r2SCAN meta-GGA predicts that substitutional cobalt on the platinum site (site 1 of 3) in Sr2Pt4Ga3As (C222) (site fraction 1/12) has a lattice parameter c of 9.919 Å, an avg. dopant–NN distance (4 neighbors) of 2.465 Å and a volume change per atom of -0.543 %.
r²SCAN+D3(BJ) gives Te substituting for S in beta-GaS (P63/mmc) (1 in 16) (remark: doubtful) a lattice parameter c of 15.74 Å and a volume change per atom of 3.183 %.
r2SCAN meta-GGA predicts that Pd substituting for Ni in LaNiN (P42/mmc) (25% Pd) has a lattice parameter c of 7.172 Å, an avg. dopant–NN distance (2 neighbors) of 2.043 Å and a volume change per atom of 2.835 %.
DFT (PBEsol) predicts that Er substituting for W in scheelite-type BaWO4 (I41/a) (1 in 4) has a lattice parameter c of 12.29 Å, an avg. dopant–NN distance (4 neighbors) of 2.044 Å and a volume change per atom of -0.826 %.
DFT (PBEsol) predicts that Ga3Al2P4Sb (Cm) has a lattice parameter c of 16.28 Å, a density ρ of 3.872 g cm⁻³, an average nearest-neighbor distance of 2.381 Å and an average distance from Sb to its 4 nearest neighbors of 2.565 Å.
rVV10 gives substitutional titanium on the niobium site (site 2 of 2) in MnNb2S4Se2 (P3m1) (site fraction 1/8) (remark: not the ground state) a lattice parameter c of 18.80 Å and an avg. dopant–NN distance (6 neighbors) of 2.481 Å.
DFT (PBEsol) predicts that substitutional gallium on the germanium site (site 1 of 3) in Sn2Ge3S2Se3 (Cm) (site fraction 1/9) (remark: doubtful) has a lattice parameter c of 16.42 Å.
r2SCAN meta-GGA predicts that substitutional niobium on the zirconium site in Zr4CoAg (P4/mcc) (site fraction 1/16) (remark: doubtful: the cells may differ in a second way, such as a distortion that only some of them made, so their differences needn't come from the stated change) has a lattice parameter c of 5.407 Å, an avg. dopant–NN distance (2 neighbors) of 2.709 Å and a volume change per atom of -1.032 %.